{"compound": "Na4Ta3NbO12", "space_group": "Im-3m", "method": "DFT (r2SCAN)", "remark": "doubtful", "me* [m0]": 0.43}
{"compound": "AlGa3N2P2", "space_group": "P3m1", "method": "hybrid DFT (HSE06)", "volume per atom [Å3/atom]": 16}
{"compound": "HfRu2Si2", "space_group": "I4/mmm", "method": "hybrid DFT (HSE06)", "lowest ω_opt(Γ) (< 0 if imaginary) [cm⁻¹]": 95.90}
{"compound": "Mn2NiPt9", "space_group": "P-3m1", "method": "DFT (r2SCAN)", "mean density of states in a window of roughly ±0.4 eV centred on EF [states/eV per atom]": 0.807, "spin polarisation near the Fermi level [%]": -8.97, "maximum site-projected spin moment [μ_B]": 4.128}
{"compound": "Al3InP3As", "space_group": "Pmm2", "method": "r2SCAN+D3(BJ)-ATM", "lowest ω_opt(Γ) (< 0 if imaginary) [cm⁻¹]": 78.25, "average ε∞": 8.027, "directionally averaged long-wavelength refractive index": 2.833}
{"compound": "LuCoIrGe2", "space_group": "I-4m2", "system": "+0.75% biaxial strain in the (001) plane", "method": "DFT (r2SCAN)", "lattice parameter along the a axis [angstrom]": 4.022, "unit-cell edge length c [angstrom]": 10.10, "D_calc [g/cm3]": 11.61, "average nearest-neighbor distance [angstrom]": 2.533, "shortest Co–neighbor distance in the first coordination shell [angstrom]": 2.392, "d_max from Co to its first coordination shell [angstrom]": 2.392}
{"compound": "Ti3S5O", "space_group": "P31m", "method": "rVV10", "volume per atom [Å3/atom]": 19}
{"compound": "NiSnF6", "space_group": "R-3", "system": "-2% uniaxial strain along [0001]", "method": "hybrid DFT (HSE06)", "mean ε_trans [%]": 1.056}
{"compound": "V3Ge2Sn", "space_group": "P3m1", "method": "PBEsol+SOC", "remark": "doubtful", "magnetic moment per atom [Bohr magnetons per atom]": 0.3}
{"compound": "HfNbV2C4", "space_group": "Pmm2", "method": "DFT-PBEsol", "lowest ω_opt(Γ) (< 0 if imaginary) [cm⁻¹]": 128.4}
{"compound": "Pt2SeS", "space_group": "Fmmm", "system": "-0.75% uniaxial strain along [100]", "method": "hybrid DFT (HSE06)", "lattice parameter along the a axis [angstrom]": 7.135, "b lattice parameter [angstrom]": 7.193, "unit-cell edge length c [angstrom]": 12.48, "D_calc [g/cm3]": 10.40, "average nearest-neighbor distance [angstrom]": 2.359, "shortest S–neighbor distance in the first coordination shell [angstrom]": 2.342}
{"compound": "BaWF6", "space_group": "P312", "method": "hybrid DFT (HSE06)", "theoretical electronic band gap [eV]": 0.0}